Calculated properties

- melt-quenched amorphous Ge₅Sb₂₇Se₁₈S₅₀: r²SCAN+rVV10 (remark: a learned potential made the glass; this method failed its lab check; its conductivities tend to be low) Allen-Feldman thermal conductivity at 600 K 0.176 W/m-K
- amorphous Hf51Ba28Ti21 oxide: r²SCAN+rVV10 (remark: a learned potential made the glass; this method failed its lab check; its conductivities tend to be low) Allen-Feldman thermal conductivity at 600 K 0.719 W/m-K
- amorphous Ge38S38Te24: r²SCAN+rVV10 (remark: a learned potential made the glass; this method failed its lab check; its conductivities tend to be low) Allen-Feldman thermal conductivity at 100 K 0.145 W/m-K, Allen-Feldman thermal conductivity at 150 K 0.156 W/m-K, Allen-Feldman thermal conductivity at 200 K 0.162 W/m-K, Allen-Feldman thermal conductivity at 250 K 0.165 W/m-K, Allen-Feldman thermal conductivity at 400 K 0.168 W/m-K, Allen-Feldman thermal conductivity at 500 K 0.169 W/m-K
- melt-quenched amorphous (HfO₂)₀.₅₁(TiO₂)₀.₃₅(ZrO₂)₀.₁₄: r²SCAN+rVV10 (remark: a learned potential made the glass; this method failed its lab check; its conductivities tend to be low) Allen-Feldman thermal conductivity at 600 K 1.08 W/m-K
- amorphous Zr72Si28 oxide: r²SCAN+rVV10 (remark: a learned potential made the glass; this method failed its lab check; its conductivities tend to be low) Allen-Feldman thermal conductivity at 100 K 0.434 W/m-K, Allen-Feldman thermal conductivity at 150 K 0.609 W/m-K, Allen-Feldman thermal conductivity at 200 K 0.734 W/m-K, Allen-Feldman thermal conductivity at 250 K 0.822 W/m-K, Allen-Feldman thermal conductivity at 400 K 0.965 W/m-K, Allen-Feldman thermal conductivity at 500 K 1.01 W/m-K
- melt-quenched amorphous (SiO₂)₀.₅₈₈(La₂O₃)₀.₁₇₆(HfO₂)₀.₂₃₅: r²SCAN+rVV10 (remark: a learned potential made the glass; this method failed its lab check; its conductivities tend to be low) Allen-Feldman thermal conductivity at 600 K 0.714 W/m-K
- melt-quenched amorphous Hf₀.₈₄Mg₀.₁₆O₁.₃₁₅N₀.₃₅: r²SCAN+rVV10 (remark: a learned potential made the glass; this method failed its lab check; its conductivities tend to be low) Allen-Feldman thermal conductivity at 100 K 0.397 W/m-K, Allen-Feldman thermal conductivity at 150 K 0.545 W/m-K, Allen-Feldman thermal conductivity at 200 K 0.660 W/m-K, Allen-Feldman thermal conductivity at 250 K 0.744 W/m-K, Allen-Feldman thermal conductivity at 400 K 0.881 W/m-K, Allen-Feldman thermal conductivity at 500 K 0.924 W/m-K
- amorphous Sb18Te52Se30: r²SCAN+rVV10 (remark: a learned potential made the glass; this method failed its lab check; its conductivities tend to be low) Allen-Feldman thermal conductivity at 600 K 0.154 W/m-K
- melt-quenched amorphous Ge₁₈Te₆₆Se₁₆: r²SCAN+rVV10 (remark: a learned potential made the glass; this method failed its lab check; its conductivities tend to be low) Allen-Feldman thermal conductivity at 600 K 0.124 W/m-K
- melt-quenched amorphous Si₉₂H₈ (at.%, ρ = 2.207 g/cm³): r²SCAN+rVV10 (remark: a learned potential made the glass; this method failed its lab check; its conductivities tend to be low) Allen-Feldman thermal conductivity at 100 K 0.437 W/m-K, Allen-Feldman thermal conductivity at 150 K 0.571 W/m-K, Allen-Feldman thermal conductivity at 200 K 0.646 W/m-K, Allen-Feldman thermal conductivity at 250 K 0.691 W/m-K, Allen-Feldman thermal conductivity at 400 K 0.748 W/m-K, Allen-Feldman thermal conductivity at 500 K 0.763 W/m-K
- melt-quenched amorphous (SiO₂)₀.₄₈₉(Nb₂O₅)₀.₂₃₇(Ta₂O₅)₀.₂₀₁(PbO)₀.₀₇₂: r²SCAN+rVV10 (remark: a learned potential made the glass; this method failed its lab check; its conductivities tend to be low) Allen-Feldman thermal conductivity at 100 K 0.335 W/m-K, Allen-Feldman thermal conductivity at 150 K 0.445 W/m-K, Allen-Feldman thermal conductivity at 200 K 0.522 W/m-K, Allen-Feldman thermal conductivity at 250 K 0.579 W/m-K, Allen-Feldman thermal conductivity at 400 K 0.684 W/m-K, Allen-Feldman thermal conductivity at 500 K 0.722 W/m-K
- melt-quenched amorphous Ga₁₂As₃₃Te₂₄Se₃₁: r²SCAN+rVV10 (remark: a learned potential made the glass; this method failed its lab check; its conductivities tend to be low) Allen-Feldman thermal conductivity at 600 K 0.147 W/m-K
- melt-quenched amorphous (ZrO₂)₀.₇₀₁(La₂O₃)₀.₂₉₉: r²SCAN+rVV10 (remark: a learned potential made the glass; this method failed its lab check; its conductivities tend to be low) Allen-Feldman thermal conductivity at 100 K 0.438 W/m-K, Allen-Feldman thermal conductivity at 150 K 0.597 W/m-K, Allen-Feldman thermal conductivity at 200 K 0.707 W/m-K, Allen-Feldman thermal conductivity at 250 K 0.780 W/m-K, Allen-Feldman thermal conductivity at 400 K 0.890 W/m-K, Allen-Feldman thermal conductivity at 500 K 0.921 W/m-K
- melt-quenched amorphous Ge₃₆As₂₈Te₂₆S₁₀: r²SCAN+rVV10 (remark: a learned potential made the glass; this method failed its lab check; its conductivities tend to be low) Allen-Feldman thermal conductivity at 100 K 0.157 W/m-K, Allen-Feldman thermal conductivity at 150 K 0.166 W/m-K, Allen-Feldman thermal conductivity at 200 K 0.170 W/m-K, Allen-Feldman thermal conductivity at 250 K 0.172 W/m-K, Allen-Feldman thermal conductivity at 400 K 0.175 W/m-K, Allen-Feldman thermal conductivity at 500 K 0.175 W/m-K
- amorphous hafnium aluminum zirconium titanium oxide (Al/(Hf+Al+Zr+Ti) = 0.26, Zr/(Hf+Al+Zr+Ti) = 0.22, Ti/(Hf+Al+Zr+Ti) = 0.07): r²SCAN+rVV10 (remark: a learned potential made the glass; this method failed its lab check; its conductivities tend to be low) Allen-Feldman thermal conductivity at 600 K 1.11 W/m-K
- amorphous Hf55La36Ta9 oxide: r²SCAN+rVV10 (remark: a learned potential made the glass; this method failed its lab check; its conductivities tend to be low) Allen-Feldman thermal conductivity at 600 K 0.870 W/m-K